We ran MS-PBEl on a neutral P-on-In antisite (next to 2 N) in As2 In4 N1 P1 [Pmm2] (32 atoms per supercell) and found that its calculated largest energy gap near the Fermi level is 0.307 eV and its calculated electronic gap between occupied and empty levels is 0.307 eV.

When Sn8As6SeS [Immm] is calculated with PBEsol, the calculated E<sub>gap</sub> is 0.00 eV.

We ran r2SCAN on a neutral O interstitial defect in Pd1 Pt6 V1 [P4/mmm] (32 atoms per supercell) and found that its average DOS within approximately ±0.4 eV of the Fermi level is 0.990 states/eV per atom.

We ran PBEsol on Co5 Ir1 Ru4 [P3m1] and found that its bulk modulus B is 282 GPa.

We ran AM05 on a (100) thin film of Al1 Au6 Pd2 (~14 Å thick, indexed on the ordered crystal's axes) and found that its vacuum work function is 4.94 eV.

When ordered Y<sub>2</sub>Au<sub>3</sub>Si<sub>0.5</sub>Ge<sub>0.5</sub> [Fmm2] is calculated with r2SCAN, the calculated E<sub>gap</sub> is 0.00 eV.

When a (11-20)-oriented Al2 As5 B1 In2 surface [R3m] (6.0 Å thick film) is calculated with TM, the electron affinity χ is 4.52 eV.

We ran PBEsol on a (0 0 1)-oriented Al1 Ta3 surface [Cmcm] (7.0 Å thick film) and found that its vacuum work function is 4.84 eV.

When a (1 1 0)-oriented Bi1 Sc3 Te2 surface [I4/mmm] (11.7 Å thick film) is calculated with PET-OMAD-S (machine-learned potential), the surface energy γ is 0.40 J m⁻².

When YSc2Al3N6 [P2/m] is calculated with PBEsol, the calculated E<sub>gap</sub> is 0.65 eV.

We ran r2SCAN on Al2 Cd1 O6 Sn1 [R3] and found that its calculated largest energy gap near the Fermi level is 2.912 eV and its calculated electronic gap between occupied and empty levels is 2.912 eV.

We ran r2SCAN on a (0 1 0)-oriented Bi1 Ca2 Pd2 surface [C2/c] (8.5 Å thick film) and found that its vacuum work function is 3.49 eV.

When Cr21 Nb1 V2 [C2/m] is calculated with HSEsol (remark: doubtful: it includes the strain energy of another functional's geometry), the energy relative to the composition-weighted average of VCr<sub>7</sub> and NbCr<sub>7</sub> in their P4/mmm forms is 3.555 meV/atom.

We ran vdW-DF on substitutional As on the N site in Ca3 N1 Zn1 [Pm-3m] (on 1 of 8 sublattice sites) (remark: doubtful: it includes the strain energy of another functional's geometry) and found that its substitution energy E<sub>sub</sub> is 1.54 eV.

When a neutral Pt vacancy (next to 4 Al and 8 Pt) in ZrPt6Al [P4/mmm] (32-atom cell, from the pure elements) is calculated with optPBE-vdW (remark: doubtful: it includes the strain energy of another functional's geometry), the defect formation enthalpy ΔH<sub>f</sub> is 1.11 eV.

When a (10-10) thin film of Ge2 La1 Mg1 Pd2 (thickness ≈ 8 Å, indices referred to the ordered cell, Pt substituted for the outermost Pd) is calculated with rev-vdW-DF2 (remark: doubtful), the vacuum work function is 3.72 eV.

We ran AM05 on H4 Lu1 O4 Sc3 Se4 [Cm] (remark: doubtful: it includes the strain energy of another functional's geometry) and found that its heat of formation is -1.91 eV atom⁻¹.

We ran r2SCAN on Sn substituting for Cr (site 1 of 2) in MnCr2TiSe6 [R3] (1 in 6) and found that its lattice constant a is 6.486 Å, its c is 17.60 Å, its mean dopant–neighbour distance over the 6 closest atoms is 2.745 Å and its ΔV<sub>atom</sub>/V<sub>atom</sub> is 3.411 %.

We ran r²SCAN+rVV10 on Mn4Co5Ga [P4/mmm] and found that its average DOS within approximately ±0.4 eV of the Fermi level is 0.742 states/eV per atom, its spin polarization around the Fermi energy is 49.13 % and its maximum spin magnetic moment on a single atom is 3.117 Bohr magnetons.

We ran MS-PBEl on substitutional Zn on the Ag site in Ag1 Mg4 Rh1 [P4/mmm] (on 1 of 4 sublattice sites) (remark: doubtful) and found that its average DOS within approximately ±0.4 eV of the Fermi level is 0.309 states/eV per atom.

When GaAlNP [P-4m2] is calculated with HISS, the average DOS within approximately ±0.4 eV of the Fermi level is 0.012 states/eV per atom.

When a neutral Te vacancy (next to 3 Ca and 3 Sr) in Sr2Ca3LaTe6 [C2/m] (36-atom cell, from the pure elements) is calculated with PBEsol, the defect formation enthalpy ΔH<sub>f</sub> is 3.99 eV.

We ran PBEsol+SOC on the (010) surface of CoPt3Ni2 [Cmmm] (5.7 Å film) and found that its calculated E<sub>gap</sub> is 0.00 eV.

When a neutral N interstitial defect in Co1 Cu3 Ni4 [P2/m] (32 atoms per supercell) is calculated with PBEsol, the average DOS within approximately ±0.4 eV of the Fermi level is 1.204 states/eV per atom, the spin polarization around the Fermi energy is -35.89 %, the total spin magnetic moment of the cell is 9.592 Bohr magnetons and the maximum spin magnetic moment on a single atom is 1.696 Bohr magnetons.

We ran MACE-MPA-0 (machine-learned potential) on a neutral Lu vacancy in Lu2GeSiO7 [Cm] (33-atom cell, from the pure elements) and found that its defect formation enthalpy ΔH<sub>f</sub> is 14.15 eV.

We ran HSE06 on a (1 0 0)-oriented ordered AgGaS<sub>0.5</sub>Se<sub>1.5</sub> surface [C2] (16.3 Å thick film) and found that its calculated E<sub>gap</sub> is 2.07 eV.

We ran HSEsol on a (0 1 0)-oriented Au1 Li1 P2 surface [C2/m] (14.5 Å thick film) and found that its calculated E<sub>gap</sub> is 0.00 eV.

When a two-dimensional (2D) nanosheet of ordered WSe<sub>0.5</sub>Te<sub>1.5</sub> [P2/m] (1 layer thick) is calculated with rev-vdW-DF2 (remark: doubtful), the electron affinity χ is 3.78 eV.

We ran HSE06 on a (110) thin film of Al5 Ni1 Rh2 Ru2 (approximately 8 Å thick, with Cu on the outermost Ru sites) and found that its average DOS within approximately ±0.2 eV of the Fermi level is 0.294 states/eV per atom.

When a neutral vacancy on the Sb sublattice in La6 Rh1 Sb2 [P31m] (27 atoms per supercell) is calculated with vdW-DF-cx, the average DOS within approximately ±0.4 eV of the Fermi level is 1.244 states/eV per atom.

When a neutral vacancy on the Pb sublattice in N2 Pb1 S2 [P2<sub>1</sub>2<sub>1</sub>2<sub>1</sub>] (40-atom supercell, referenced to the pure elements) is calculated with rVV10, the defect formation enthalpy ΔH<sub>f</sub> is 2.88 eV.

We ran GAM on a neutral O vacancy (site 1 of 3) in BaRuCoO5 [C2/c] (32-atom cell) (remark: doubtful: the moment doesn't fit the electron count, so bands are partly filled on this k-mesh) and found that its total spin magnetic moment of the cell is 4.349 Bohr magnetons and its maximum spin magnetic moment on a single atom is 2.568 Bohr magnetons.